According to DFT (LDA), the (11-20) surface plane of In3Al2As5 (R3m) (6.3 Å film) has an E_vac − E_VBM of 5.22 eV.
According to HSE06@PBE, the (11-20) surface plane of MgIn2HfO6 (P-3m1) (5.2 Å film) has an E_vac − E_VBM of 6.78 eV.